First-principles data

- Si(001)-2×1 slab with Ge as its top layer and no other adsorbates, reaction BCl* → B* + Cl* (decomposition of an adsorbed fragment; the group's Cl moves to a surface Ge atom that is two bonds from its site) bridging the two atoms of one dimer (Ge and Ge), simulation cell of area 2.36 nm²: rev-vdW-DF2//r2SCAN+rVV10 (remark: not checked against measurements; a state with two lone dangling bonds may have a lower, spin-polarized form; the reference surface isn't in its lowest form) reaction energy 0.95 eV
- RuCl2(CO)3* → RuCl2(CO)2* + CO* on Al/Ru-terminated RuAl(110): rev-vdW-DF2 (remark: this method puts whole depositions too far uphill) reaction energy (each species adsorbed separately) -0.78 eV
- amorphous SiO2 with 4.1 × 10¹⁴ OH groups/cm², reaction O-H* + O-Al(OMe)2* → (O)2Al(OMe)* + MeOH (later ligand exchange; following O-H* + Al(OMe)3 → O-Al(OMe)2* + MeOH; the grafted Al is bonded to one O and one OH of the surface), simulation cell of area 1.45 nm²: r2SCAN+rVV10 (remark: not checked against measurements; one patch of a glass that a learned potential made) reaction energy (to the separated products) 1.65 eV, reaction energy (to the separated products, at the best site found) 1.34 eV, reaction energy (to the adsorbed products, before desorption) -0.12 eV, desorption energy of the gaseous product 1.78 eV
- reaction AlH(CH3)2* → Al(CH3)2* + H* on Al-terminated θ-CuAl2(001) precovered with 2.2 hfac per nm², 1.83 nm² cell, hfac: hexafluoroacetylacetonate: RPBE//rev-vdW-DF2 (remark: this method puts whole depositions too far uphill; the layer rearranges into a lower form than its reference; the layer has a lower arrangement that the search missed; the search may have missed a lower arrangement of the layer) reaction energy (each species adsorbed separately) 0.37 eV
- the reaction SiOCH3* → CH3O* + Si* on Si-terminated ZrSi2(021) (axes c < a < b): r2SCAN+rVV10//rev-vdW-DF2 (remark: not checked against measurements) reaction energy (each species adsorbed separately) -0.42 eV
- the reaction AlH2(iPr-amd)* → AlH(iPr-amd)* + H* on Al-terminated Ni2Al3(10-11), iPr-amd: N,N'-diisopropylacetamidinate: optB88-vdW//rev-vdW-DF2 (remark: this method puts whole depositions too far uphill) reaction energy (each species adsorbed separately) -0.50 eV
- GaF3(01-12) with one added GaF3 unit, ligand transfer F* + SiCl2(CH3)2 → Cl* + SiFCl(CH3)2, which hands Cl to the added Ga atom (originally bonded to 6 F), 2.01 nm² cell: HSE06-D3(BJ)//r2SCAN+rVV10 (remark: not checked against measurements; the product has a lower form) reaction energy (from the most strongly bound state found to the separated products) 1.22 eV
- the reaction [CH3][N]1[SiH]2[N]([CH3])[C]12[CH3]* → cyclo[C(CH3)(NCH3)N(CH3)SiH]* on Co(0001): RPBE//rev-vdW-DF2 (remark: not checked against measurements) reaction energy (each species adsorbed separately) 1.78 eV
- (111)-oriented germanium in which every top surface atom carries one H atom, etch step (*Ge)GeF3 → *GeF + GeF2(g) (GeF2 leaving), in-plane cell area of 1.25 nm²: rev-vdW-DF2//r2SCAN+rVV10 (remark: r2SCAN+rVV10 missed its lab check on desorption) reaction energy (to the separated products) 0.87 eV
- formation of cyclo[CCCHCH2CHCCHCH]* and H* from cyclo[CCCH2CHCCHCH2CH]* on the Pt(111) facet: rev-vdW-DF2 (remark: not checked against measurements) reaction energy (each species adsorbed separately) 0.11 eV
- reaction (Cp)* → cyclo[CCHCHCHCH]* + H* on Ir(111) precovered with 3.9 N per nm², A = 1.03 nm²: optB88-vdW//rev-vdW-DF2 (remark: not checked against measurements) reaction energy (each species adsorbed separately) 0.61 eV
- amorphous Hf2Si2O5N2, reaction Si-O + HCl → Si-Cl + H-O of one molecule with one Si-O bond, at one 1.6 Å bond picked for a low transition state and for a low product, with the attacked Si bonded to 3 O and 1 N, and the leaving O to 1 Si and 1 Hf at an angle of 137° to the bond: rev-vdW-DF2 on r2SCAN+rVV10 geometries (remark: the same calculation in r2SCAN+rVV10 missed its lab check on reaction energies; a learned potential made the glass; other bonds change too; the search is unsure in glasses with a metal; the attacked bond doesn't fully break) reaction energy (from the free gas and the empty glass, negative if favourable) -0.07 eV
- a-HfO2 surface, OH coverage 6.7 nm⁻², reaction O-H* + O-HfCl3* → (O)2HfCl2* + HCl (later ligand exchange; following O-H* + HfCl4 → O-HfCl3* + HCl; the grafted Hf is bonded to one O and one OH of the surface), surface supercell of 1.19 nm²: rev-vdW-DF2//r2SCAN+rVV10 (remark: not checked against measurements; may be largely strain; one patch of a glass that a learned potential made) reaction energy (to the separated products) 1.05 eV, reaction energy (to the adsorbed products, before desorption) 0.65 eV, desorption energy of the gaseous product 0.40 eV
- SiH3CH3* → SiH2CH3* + H* on Mo3Si(110), Si-terminated, 3.7 N(CH3)2 nm⁻² precoverage, A = 1.35 nm²: r2SCAN+rVV10//rev-vdW-DF2 (remark: not checked against measurements; the layer rearranges into a higher form than its reference, and a lower one may exist; the search may have missed a lower arrangement of the layer) reaction energy (each species adsorbed separately) -0.04 eV
- the reaction Co(iPr-amd)* → Co(CH3CH(CH3)NC(CH2)NCH(CH3)CH3)* + H* on Co/Si-terminated CoSi2(110), iPr-amd: N,N'-diisopropylacetamidinate: optB88-vdW//rev-vdW-DF2 (remark: this method puts whole depositions too far uphill) reaction energy (each species adsorbed separately) 0.53 eV
- the reaction SiH3Cl* → SiH3* + Cl* on Ni/Si-terminated NiSi(111) precovered with 1.3 iPr-amd per nm², 1.54 nm² cell, iPr-amd: N,N'-diisopropylacetamidinate: RPBE//rev-vdW-DF2 (remark: not checked against measurements; an adsorbed state may be short-lived) reaction energy (each species adsorbed separately) -0.86 eV
- bond scission in AlH(CH3)2* to give AlH(CH3)* and CH3* on the Al3Sc(111) slab terminated by Al and Sc and precovered with scandium at 10.3 atoms/nm², A = 1.16 nm²: r2SCAN+rVV10//rev-vdW-DF2 (remark: this method puts whole depositions too far uphill; the program warned about an electronic state; it may split as it lands; may include the slab's own magnetism; an adsorbed state may be short-lived) reaction energy (each species adsorbed separately) -0.18 eV
- Cl-covered Ni(111) (1.2 Cl atoms per nm² on the terrace), etch step *Ni + *Cl → NiCl(g) (the Ni is an adatom, and takes Cl from the terrace), cell area 0.83 nm²: r2SCAN+rVV10 (remark: not checked against measurements; the open-shell product is less sure) reaction energy (to the separated products) 3.62 eV, desorption energy of the gaseous product 3.55 eV, desorption energy of the gaseous product (from its lowest adsorbed form found) 3.63 eV
- reaction Al(EtCp)Cl2* → AlCl2* + (EtCp)* on Al-terminated NiAl(100): optB88-vdW//rev-vdW-DF2 (remark: this method puts whole depositions too far uphill; an adsorbate's ring lies on the surface, and has nearly left its metal) reaction energy (each species adsorbed separately) -0.47 eV
- decomposition of surface-bound CCCHCHO to surface-bound CHCHCC and oxygen adatom on Rh(100): rev-vdW-DF2 (remark: not checked against measurements) reaction energy (each species adsorbed separately) -0.15 eV
- the reaction Al(CH3CH(CH2)CH3)I2* → Al(CH3CH(CH2)CH3)I* + I* on Al/Cu-terminated η2-CuAl(001) (axes b < c < a): r2SCAN+rVV10//rev-vdW-DF2 (remark: this method puts whole depositions too far uphill) reaction energy (each species adsorbed separately) 0.34 eV
- Si(111) with a full layer of H, one on each top Si atom, etch step (*Si)SiHF2 + H(g) → *Si• + SiH2F2(g) (H• breaking the last Si-Si back bond), cell area 1.15 nm²: HSE06-D3(BJ)//r2SCAN+rVV10 (remark: not checked against measurements) reaction energy (from the separated reactants to the separated products) -0.90 eV, reaction energy (from the separated reactants to the adsorbed products, before desorption) -1.19 eV, desorption energy of the gaseous product 0.29 eV
- H-terminated Ge(001)-(2×1) except at the reaction site, reaction I* + H* → HI(g) (recombinative desorption) at facing atoms of two dimer rows (Ge-I and Sn-H), surface supercell of 2.56 nm²: RPBE//r2SCAN+rVV10 (remark: not checked against measurements; its electronic state is in doubt) reaction energy (to the separated products) 1.80 eV, desorption energy of the gaseous product -0.07 eV
- surface reaction ZrCl4* + AlH3* → AlH3Cl* + ZrCl3* on Al-terminated D0_23-ZrAl3(110): optB88-vdW//rev-vdW-DF2 (remark: this method puts whole depositions too far uphill) reaction energy (each species adsorbed separately) 0.84 eV